Calculated properties

crystal & symmetry & system & theory & remark & result \\
\hline
rhombohedral thallium tin bromide (TlSnBr3) & R3c & Mg atom occupying a Tl lattice site, 1 in 6 & PBEsol & - & average distance from the dopant site to its 6 nearest neighbors 2.712 Å; relative variation of the volume per atom -2.747 % \\
rhombohedral rubidium indium bismuth bromide (Rb2InBiBr6) & R3 & Sr atom occupying a Rb lattice site (site 1 of 2), 1 in 6 & r2SCAN & - & average distance from the dopant site to its 6 nearest neighbors 3.111 Å; relative variation of the volume per atom -0.561 % \\
Co4N & Pm-3m & Se substituting for N, 1 in 8 & PBEsol & doubtful: a label or description may not fit the structure that was computed & average distance from the dopant site to its 6 nearest neighbors 2.229 Å \\
cubic CuAl2O4 (copper aluminate) & Fd-3m & B atom occupying an Al lattice site, 1 in 16 & r2SCAN & doubtful: the result may have an error that comes from the set-up or the analysis & average distance from the dopant site to its 6 nearest neighbors 1.864 Å \\
orthorhombic Pb3SnSSe3 & Pmm2 & Cl atom occupying a Se lattice site (site 2 of 3), 1 in 12 & r2SCAN & - & average distance from the dopant site to its 6 nearest neighbors 3.163 Å \\
rhombohedral CsNaTlBi intermetallic & R3m & Se atom occupying a Bi lattice site, 1 in 8 & r2SCAN & - & average distance from the dopant site to its 6 nearest neighbors 3.220 Å; relative variation of the volume per atom -1.550 % \\
trigonal Pb6S2Se3Te & P-3m1 & In atom occupying a Pb lattice site (site 1 of 3), 1 in 24 & r2SCAN & doubtful: the k-mesh, or the interpolation on it, may be too coarse & average distance from the dopant site to its 6 nearest neighbors 2.779 Å; relative variation of the volume per atom -0.550 % \\
trigonal titanium niobium tungsten nitride (Ti3Nb2W2N7) & P3m1 & Pb atom occupying a W lattice site (site 2 of 2), 25% Pb & r2SCAN & doubtful: the result may have an error that comes from the set-up or the analysis & average distance from the dopant site to its 6 nearest neighbors 2.809 Å \\
rhombohedral Zr4P3S & R-3m & Ta atom occupying a Zr lattice site (next to 6 P), 1 in 16 & r2SCAN & - & average distance from the dopant site to its 6 nearest neighbors 2.588 Å \\
rhombohedral ordered Zr0.5Ti0.5VN2 & R-3m & P atom occupying a N lattice site (next to 3 Ti and 3 Zr), 4.17% P & r2SCAN & - & average distance from the dopant site to its 6 nearest neighbors 2.395 Å \\
tetragonal Ti3V3C5N & P4/mmm & O atom occupying a C lattice site (site 3 of 3), 1 in 20 & r2SCAN & doubtful & average distance from the dopant site to its 6 nearest neighbors 2.186 Å \\
triclinic tantalum tin platinum sulfide (TaSnPtS6) & P1 & vanadium atom occupying a Ta lattice site, 1 in 4 & r2SCAN+rVV10 & doubtful: the cells may differ in a second way, such as a distortion that only some of them made, so their differences needn't come from the stated change & average distance from the dopant site to its 6 nearest neighbors 2.470 Å; relative variation of the volume per atom -0.640 % \\
CaIrO3-type magnesium metasilicate & - & Pb atom occupying a Si lattice site, 25% Pb & HSE06 & - & average distance from the dopant site to its 6 nearest neighbors 2.214 Å; relative variation of the volume per atom 22.63 % \\
Sn2Ge2SeTe3 & Cm & Br substituting for Te (site 3 of 3), 16.7% Br & r2SCAN & - & average distance from the dopant site to its 6 nearest neighbors 3.203 Å \\
1T-titanium(IV) sulfide & - & Ba atom occupying a Ti lattice site, 25% Ba & r2SCAN+D3(BJ) & doubtful: a label or description may not fit the structure that was computed & average distance from the dopant site to its 6 nearest neighbors 3.106 Å \\
EuGe2-type barium disilicide & - & W atom occupying a Ba lattice site, 1 in 9 & r2SCAN & - & average distance from the dopant site to its 6 nearest neighbors 2.692 Å; relative variation of the volume per atom -2.572 % \\
hexagonal TiO (titanium monoxide) & P-62m & Ni atom occupying a Ti lattice site (6-fold site), 1 in 18 & r2SCAN & doubtful: a label or description may not fit the structure that was computed & average distance from the dopant site to its 6 nearest neighbors 2.192 Å \\
orthorhombic ZnGeO3 (zinc metagermanate) & Pnma & Co atom occupying a Ge lattice site, 1 in 8 & r2SCAN & doubtful: the run may have ended in a false, metastable or unconverged electronic or spin state & average distance from the dopant site to its 6 nearest neighbors 1.954 Å; relative variation of the volume per atom 0.568 % \\
trigonal Fr3HCl2 & P-3m1 & Ba atom occupying a Fr lattice site (next to 3 Cl and 3 H), 1 in 12 & r2SCAN & - & average distance from the dopant site to its 6 nearest neighbors 2.900 Å; relative variation of the volume per atom 1.263 % \\
monoclinic tantalum molybdenum selenide (Ta4MoSe10) & Cm & Sb atom occupying a Ta lattice site (site 3 of 4), 1 in 12 & r2SCAN+D3(BJ) & doubtful: a label or description may not fit the structure that was computed & average distance from the dopant site to its 6 nearest neighbors 2.802 Å \\
monoclinic H3GaNF3 & C2 & Al atom occupying a Ga lattice site, 1 in 6 & r2SCAN & - & average distance from the dopant site to its 6 nearest neighbors 1.854 Å \\
Sn3O4 & P21/c & Li substituting for Sn (6-fold site), 1 in 12 & rVV10 & - & average distance from the dopant site to its 6 nearest neighbors 2.219 Å; relative variation of the volume per atom -4.403 % \\
MgTiF6 & Fm-3m & Bi substituting for Mg, 1 in 4 & r2SCAN & - & average distance from the dopant site to its 6 nearest neighbors 2.234 Å; relative variation of the volume per atom -4.482 % \\
K2NaGaI4 & P2/m & Se substituting for I (next to 2 Ga, 3 K and 1 Na), 25% Se & r2SCAN & - & average distance from the dopant site to its 6 nearest neighbors 3.194 Å; relative variation of the volume per atom -2.743 % \\
FeNi2O4 & Fd-3m & Mg substituting for Ni, 25% Mg & r2SCAN & - & average distance from the dopant site to its 6 nearest neighbors 2.038 Å \\
orthorhombic ordered InCl0.25I0.75 & Cmmm & Zn atom occupying an In lattice site (next to 1 Cl and 5 I), 1 in 16 & HSE06 & doubtful: a label or description may not fit the structure that was computed & average distance from the dopant site to its 6 nearest neighbors 3.366 Å \\
tetragonal barium rhodium oxide (Ba4RhO6) & I4/mmm & La atom occupying a Ba lattice site (6-fold site), 1 in 12 & r2SCAN & doubtful: the cell, or its vacuum, may be too small for this result & average distance from the dopant site to its 6 nearest neighbors 2.553 Å \\
hexagonal LaNi2Ag3 intermetallic & P6/mmm & Al atom occupying a Ni lattice site, 1 in 12 & r2SCAN & doubtful: the result may have an error that comes from the set-up or the analysis & average distance from the dopant site to its 6 nearest neighbors 2.678 Å \\
Li3NbO4 & I-43m & Ni substituting for Li, 1 in 12 & r2SCAN & - & average distance from the dopant site to its 6 nearest neighbors 2.176 Å; relative variation of the volume per atom 0.959 % \\
monoclinic ordered PbSe0.5Te0.5 & Pm & Bi atom occupying a Te lattice site (site 3 of 3), 1 in 6 & r2SCAN & doubtful: the cells may differ in a second way, such as a distortion that only some of them made, so their differences needn't come from the stated change & average distance from the dopant site to its 6 nearest neighbors 3.203 Å; relative variation of the volume per atom -0.820 % \\
rhombohedral strontium bismuth hafnium oxide (SrBi2HfO6) & R3 & As atom occupying a Bi lattice site (site 2 of 2), 1 in 6 & HSE06 & doubtful: the result may have an error that comes from the set-up or the analysis & average distance from the dopant site to its 6 nearest neighbors 2.496 Å \\
Ni2GeO4 & Fd-3m & Se substituting for Ni, 12.5% Se & r2SCAN & - & average distance from the dopant site to its 6 nearest neighbors 2.282 Å; relative variation of the volume per atom 4.994 % \\